Calculated properties

With PBE0-D3(BJ)/SMD//B3LYP-D4, we obtain for the aqueous cleavage of the Si-C bond of Si(OSiH3)2(OH)-CH3 (a cluster model of a low-k organosilicate) by water (3 further explicit waters, in pure water, an alternative to the lowest path found, direct path with no adduct) (remark: this method missed its lab check) a free energy of activation ΔG_act (25 °C, max. rise from reactants or any prior minimum) of 202.5 kJ mol⁻¹.
With LC-ωPBE-D3(BJ)/SMD//B3LYP-D4, we obtain for the Si–C bond-breaking reaction between H2O and the organosilicate low-k model compound SiF3-CH3 in the aqueous phase (4 additional explicit water molecules, pure water, associative pathway, not the lowest one found) (remark: this method missed its lab check) a free energy of activation ΔG_act (25 °C, max. rise from reactants or any prior minimum) of 153.0 kJ mol⁻¹.
With r2SCAN-D4/SMD//B3LYP-D4, we obtain for the wet-etch step in which aqueous HF and H3O⁺ together break the Ge-O bond of the SiGe oxide model GeF3-OSiH3 (associative mechanism, 3 additional explicit waters, preformed etchant complex at 1 mol/L) (remark: this method missed its lab check; rough, as its top isn't a saddle) a free energy of activation ΔG_act (25 °C, max. rise from reactants or any prior minimum) of 40.0 kJ mol⁻¹ and a log10 of the per-bond transition state theory rate in s⁻¹ at 25 °C with 1 M preformed etchant complex of 5.8.
Calculations on the aqueous cleavage of the Si-Si bond of Si(OH)2F-SiH3 (a cluster model of silicon) by HF (3 further explicit waters, etchant at 1 mol/L, an alternative to the lowest path found, associative path) with ωB97M-V/SMD//B3LYP-D4 (remark: this method missed its lab check) yield a free energy of activation ΔG_act (25 °C, max. rise from reactants or any prior minimum) of 87.1 kJ mol⁻¹.
With ωB97M-V/C-PCM//B3LYP-D4, we obtain for water attack facilitated by HF(aq) on the SiN_x model cluster SiF3-NHSiH3 with rupture of the Si–N bond (extra explicit waters: 3, etchant: 1 M, mechanism: associative, path: alternative to the lowest found) (remark: this method missed its lab check; rough, as a constrained structure stands in for a saddle; ωB97M-V's Si-N barriers are far below those from measured etch rates) a free energy of activation ΔG_act (25 °C, max. rise from reactants or any prior minimum) of 70.9 kJ mol⁻¹.
With DLPNO-CCSD(T)/CBS//B3LYP-D4 plus ωB97M-V/SMD solvation, we obtain for aqueous-phase Si–Br scission of SiH3-Br by HF (3 additional explicit H₂O, etchant at 1 mol L⁻¹, associative reaction path) (remark: this method missed its lab check) a free energy of activation ΔG_act (25 °C, max. rise from reactants or any prior minimum) of 32.7 kJ mol⁻¹ and a common logarithm of the transition-state theory (TST) rate per bond per second in 1 molar etchant at 25 °C of 7.1.
Calculations on the breaking of the germanium-hydrogen bond in GeH(SiH3)2-H (a molecular model of SiGe) by the F⁻ ion in water (microsolvated by 3 additional H2O, c(etchant) = 1 mol/L, direct path without an adduct) with PBE0-D3(BJ)/SMD//B3LYP-D4 (remark: this method missed its lab check; ωB97M-V's barriers for Ge and SiGe are far above those from measured etch rates) yield a free energy of activation ΔG_act (25 °C, max. rise from reactants or any prior minimum) of 185.5 kJ mol⁻¹ and a common logarithm of the transition-state theory (TST) rate per bond per second in 1 molar etchant at 25 °C of -19.7.
With ωB97M-V/C-PCM//B3LYP-D4, we obtain for the aqueous cleavage of the Si-C bond of Si(OSiH3)3-CH3 (a cluster model of a low-k organosilicate) by F⁻ with NH4⁺ (3 further explicit waters, etchant at 1 mol/L, its parts already together, direct path with no adduct) (remark: this method missed its lab check) a free energy of activation ΔG_act (25 °C, max. rise from reactants or any prior minimum) of 193.1 kJ mol⁻¹ and a log10 of the per-bond transition state theory rate in s⁻¹ at 25 °C with 1 M preformed etchant complex of -21.0.
With DLPNO-CCSD(T)/CBS//B3LYP-D4 plus ωB97M-V/SMD solvation, we obtain for the aqueous oxidation of the Si-Si bond of SiH2(OH)-Si(OH)3 (a cluster model of silicon) by HO2⁻ (3 further explicit waters, etchant at 1 mol/L, an alternative to the lowest path found, multistep oxidation) (remark: this method missed its lab check) a free energy of activation ΔG_act (25 °C, max. rise from reactants or any prior minimum) of 34.5 kJ mol⁻¹.
Calculations on HF2⁻-mediated Si–N bond breaking in the Si(OH)3-NHSiH3 cluster model of silicon nitride in water (3 additional explicit H₂O, etchant at 1 mol L⁻¹, associative reaction path) with r2SCAN-D4/SMD//B3LYP-D4 (remark: this method missed its lab check; ωB97M-V's Si-N barriers are far below those from measured etch rates) yield a free energy of activation ΔG_act (25 °C, max. rise from reactants or any prior minimum) of 39.0 kJ mol⁻¹ and a common logarithm of the transition-state theory (TST) rate per bond per second in 1 molar etchant at 25 °C of 6.0.
Calculations on the hydrolytic cleavage of Si–H by liquid water in the Si(SiH3)(SnH3)(OH)–H cluster representing SiGeSn (pure water, 3 explicit water molecules added, direct reaction, no adduct formed) with r2SCAN-D4/SMD//B3LYP-D4 (remark: this method missed its lab check) yield a free energy of activation ΔG_act (25 °C, max. rise from reactants or any prior minimum) of 89.1 kJ mol⁻¹ and a base-10 logarithm of the per-bond Eyring rate (s⁻¹) in neat water at 25 °C of -2.8.
Calculations on the aqueous-phase reaction of HF, aided by H3O⁺, with the silicon nitride model compound Si(NHSiH3)2F-NHSiH3 to break the Si–N bond (associative mechanism, 3 additional explicit waters, preformed etchant complex at 1 mol/L) with ωB97M-V/SMD//B3LYP-D4 (remark: this method missed its lab check; ωB97M-V's Si-N barriers are far below those from measured etch rates) yield a free energy of activation ΔG_act (25 °C, max. rise from reactants or any prior minimum) of 36.3 kJ mol⁻¹ and a log10 of the per-bond transition state theory rate in s⁻¹ at 25 °C with 1 M preformed etchant complex of 6.4.
Calculations on the aqueous Ga(OH)F(H2O)-OGa(OH)2(H2O) + H3PO4 reaction (Ga–O cleavage, Ga2O3 cluster model) (microsolvated by 3 additional H2O, etchant at 1 M, associative route (new group binds the metal first), not the lowest identified) with ωB97M-V/C-PCM//B3LYP-D4 (remark: this method missed its lab check; the metal has fewer neighbors than in many solids, so may react far more easily than its film; the metal may hold too few waters; ωB97M-V's barriers on metals are below measured ones; forms with a further bridge, which can be much lower, were left out) yield a free energy of activation ΔG_act (25 °C, max. rise from reactants or any prior minimum) of 55.9 kJ mol⁻¹.
With LC-ωPBE-D3(BJ)/SMD//B3LYP-D4, we obtain for the aqueous-phase reaction of H3PO4, aided by H3O⁺, with the silicon nitride model compound Si(NH2)2F-NHSiH3 to break the Si–N bond (associative mechanism, 3 additional explicit waters, preformed etchant complex at 1 mol/L) (remark: this method missed its lab check; probably overstates the barrier, as another protonated group would leave first; ωB97M-V's Si-N barriers are far below those from measured etch rates) a free energy of activation ΔG_act (25 °C, max. rise from reactants or any prior minimum) of 50.5 kJ mol⁻¹ and a log10 of the per-bond transition state theory rate in s⁻¹ at 25 °C with 1 M preformed etchant complex of 3.9.
With r2SCAN-D4/SMD//B3LYP-D4, we obtain for the aqueous cleavage of the B-O bond of [B(OH)3-OSiH3]⁻ (a cluster model of borosilicate glass) by F⁻ (3 extra explicit H2O, [etchant] = 1 M, dissociative mechanism) (remark: this method missed its lab check; continuum solvation is poor at so high a charge) a free energy of activation ΔG_act (25 °C, max. rise from reactants or any prior minimum) of 47.3 kJ mol⁻¹ and a common logarithm of the transition-state theory (TST) rate per bond per second in 1 molar etchant at 25 °C of 4.5.
With DLPNO-CCSD(T)/CBS//B3LYP-D4 plus ωB97M-V/SMD solvation, we obtain for the aqueous-phase reaction of HF with Si(OH)3-SiH3 (Si cluster model) that breaks the Si-Si bond (extra explicit waters: 4, etchant: 1 M, mechanism: associative, path: alternative to the lowest found) (remark: this method missed its lab check) a free energy of activation ΔG_act (25 °C, max. rise from reactants or any prior minimum) of 79.6 kJ mol⁻¹.
Calculations on ethylenediamine-assisted hydrolysis of the Si–N bond in the silicon nitride cluster model Si(NHSiH3)2(OH)-NHSiH3 in aqueous solution (extra explicit waters: 3, etchant: 1 M, mechanism: associative, path: alternative to the lowest found) with r2SCAN-D4/SMD//B3LYP-D4 (remark: this method missed its lab check; ωB97M-V's Si-N barriers are far below those from measured etch rates) yield a free energy of activation ΔG_act (25 °C, max. rise from reactants or any prior minimum) of 52.2 kJ mol⁻¹.
Calculations on Si-N bond scission by aqueous HCl in Si(NH2)2F-NHSiH3 (a model cluster for Si3N4) (microsolvated by 3 additional H2O, c(preassociated etchant) = 1 mol/L, competing associative path, not the lowest path found) with r2SCAN-D4/SMD//B3LYP-D4 (remark: this method missed its lab check; ωB97M-V's Si-N barriers are far below those from measured etch rates) yield a free energy of activation ΔG_act (25 °C, max. rise from reactants or any prior minimum) of 116.3 kJ mol⁻¹.
With ωB97M-V/C-PCM//B3LYP-D4, we obtain for Si–O bond scission in aqueous Si(OSiH3)F2-OSiH3, a molecular model of SiO2, by H2O with the aid of HF (extra explicit waters: 3, etchant: 1 M, mechanism: associative, path: alternative to the lowest found) (remark: this method missed its lab check) a free energy of activation ΔG_act (25 °C, max. rise from reactants or any prior minimum) of 76.3 kJ mol⁻¹.
With LC-ωPBE-D3(BJ)/SMD//B3LYP-D4, we obtain for the aqueous cleavage of the Si-O bond of Si(OH)-O at a corner of the cube Si8O12, whose other corners bear H (a cluster model of SiO2) by water (3 additional explicit water molecules, pure water, associative pathway, not the lowest one found) (remark: this method missed its lab check) a free energy of activation ΔG_act (25 °C, max. rise from reactants or any prior minimum) of 100.0 kJ mol⁻¹.
Calculations on aqueous-phase Si–N bond cleavage by H2O in the silicon nitride model cluster Si(NH2)3-N(SiH3)2 (pure water, 3 explicit water molecules added, via the associative pathway) with LC-ωPBE-D3(BJ)/SMD//B3LYP-D4 (remark: this method missed its lab check; probably overstates the barrier, as another protonated group would leave first; ωB97M-V's Si-N barriers are far below those from measured etch rates) yield a Gibbs energy of activation at 25 °C taken as the largest increase from the reactants or any preceding minimum on or off the reaction path of 96.4 kJ mol⁻¹ and a base-10 logarithm of the per-bond Eyring rate (s⁻¹) in neat water at 25 °C of -4.1.
Calculations on the aqueous oxidation of the Ge-Si bond of GeH2(SiH3)-SiH3 (a cluster model of SiGe) by HO2⁻ (3 further explicit waters, etchant at 1 mol/L, multistep oxidation) with DLPNO-CCSD(T)/CBS//B3LYP-D4 plus ωB97M-V/SMD solvation (remark: this method missed its lab check; ωB97M-V's barriers for Ge and SiGe are far above those from measured etch rates) yield a free energy of activation ΔG_act (25 °C, max. rise from reactants or any prior minimum) of 38.1 kJ mol⁻¹ and a common logarithm of the transition-state theory (TST) rate per bond per second in 1 molar etchant at 25 °C of 6.1.
Calculations on the cleavage of the Si-N bond in SiF3-NHSiH3 (Si3N4 cluster model) by aqueous HF in the presence of H3PO4 (microsolvated by 3 additional H2O, c(preassociated etchant) = 1 mol/L, competing associative path, not the lowest path found) with ωB97M-V/SMD//B3LYP-D4 (remark: this method missed its lab check; rough, as a constrained structure stands in for a saddle; the vibrations don't confirm a saddle; ωB97M-V's Si-N barriers are far below those from measured etch rates) yield a free energy of activation ΔG_act (25 °C, max. rise from reactants or any prior minimum) of 54.6 kJ mol⁻¹.
Calculations on acid hydrolysis of the Si–C bond in the low-k organosilicate cluster model Si(OSiH3)3-CH3 by aqueous H3O⁺ (microsolvated by 3 additional H2O, c(etchant) = 1 mol/L, direct path without an adduct) with ωB97M-V/SMD//B3LYP-D4 (remark: this method missed its lab check; probably too high, as the hydronium must stay beside the bond) yield a free energy of activation ΔG_act (25 °C, max. rise from reactants or any prior minimum) of 200.7 kJ mol⁻¹, a common logarithm of the transition-state theory (TST) rate per bond per second in 1 molar etchant at 25 °C of -22.4 and a log_10 of the per-bond second-order Eyring rate constant (M⁻¹ s⁻¹) at 25 °C in the dilute limit of -22.4.